DFT results

Calculations on an ordered monolayer of the aminosilane C10H17NSi (O-H* + R-SiMe2(NMe2) → O-SiMe2R* + HNMe2, R = phenyl) on hydroxylated rutile SnO2(110), with 4.7 terminal OH and 4.7 bridging OH per nm² (coverage 3.11 molecules nm⁻², 2 per surface cell) with optB88-vdW on rev-vdW-DF2 geometries (remark: this kind of calculation missed its lab check; sensitive to the slab's thickness; such changes were mostly too negative) yield a coating-induced vacuum level shift without band bending of -0.35 eV. Calculations on an ordered monolayer of the carboxylic acid C5H10O2 (R-COOH → RCOO* + ½ H2, R = butyl) on pristine (001) surface of β-Mo₂N (coverage 3.69 molecules nm⁻², 2 per surface cell) with r2SCAN+rVV10 on rev-vdW-DF2 geometries (remark: this kind of calculation missed its lab check; r2SCAN+rVV10's magnetism here may be an artefact; such changes were mostly too negative) yield a work function difference (coated minus uncoated) of -0.96 eV. With optB88-vdW on rev-vdW-DF2 geometries, we obtain for an ordered monolayer of the alkyne C10H18 (R-C≡CH → RCC* + ½ H2, R = octyl) on bare RuAl(110) (3.99 molecules per nm², 1 per cell) (remark: this kind of calculation missed its lab check; r2SCAN+rVV10's magnetism here may be an artefact; such changes were mostly too negative; noisy by about 0.05 eV) a work function difference (coated minus uncoated) of -0.71 eV. Calculations on an ordered monolayer of the phosphonic acid C4H11O3P (R-PO(OH)2 → RPO3* + H2, R = butyl) on clean rhodium (111) surface (coverage 3.22 molecules nm⁻², 1 per surface cell) with BEEF-vdW on rev-vdW-DF2 geometries (remark: this kind of calculation missed its lab check; such changes were mostly too negative) yield a work function difference (coated minus uncoated) of -0.51 eV. Calculations on an ordered monolayer of the thiol C10H5F17S (R-SH → RS* + ½ H2, R = 1H,1H,2H,2H-perfluorodecyl) on clean platinum (111) surface (coverage 2.5 molecules nm⁻², 1 per surface cell) with r2SCAN+rVV10 on rev-vdW-DF2 geometries (remark: this kind of calculation missed its lab check; such changes were mostly too negative) yield a work function difference (coated minus uncoated) of -0.72 eV. With optB88-vdW on rev-vdW-DF2 geometries, we obtain for an ordered monolayer of the phosphonic acid C10H6F17O3P (R-PO(OH)2 → RPO3H* + H*, R = 1H,1H,2H,2H-perfluorodecyl, H* on a surface anion) on bare (11̄02) surface of α-Al₂O₃ (coverage 2.74 molecules nm⁻², 2 per surface cell) (remark: this kind of calculation missed its lab check; such changes were mostly too negative; protons moved, so the layer isn't quite the equation's product) a coating-induced vacuum level shift without band bending of 0.79 eV. With optB88-vdW on rev-vdW-DF2 geometries, we obtain for an ordered monolayer of the phosphonic acid C10H6F17O3P (R-PO(OH)2 → RPO3* + H2, R = 1H,1H,2H,2H-perfluorodecyl) on adsorbate-free NiAl(110) (coverage 2.89 molecules nm⁻², 1 per surface cell) (remark: this kind of calculation missed its lab check; such changes were mostly too negative; noisy by about 0.05 eV) a work function difference (coated minus uncoated) of 0.15 eV. With BEEF-vdW on rev-vdW-DF2 geometries, we obtain for an ordered monolayer of the alcohol C12H26O (R-OH → RO* + H*, R = dodecyl, H* on a surface anion) on rutile TiO₂, clean (110) surface (coverage 3.49 molecules nm⁻², 2 per surface cell) (remark: this kind of calculation missed its lab check; sensitive to the slab's thickness; such changes were mostly too negative; protons moved, so the layer isn't quite the equation's product) a coating-induced vacuum level shift without band bending of -1.62 eV.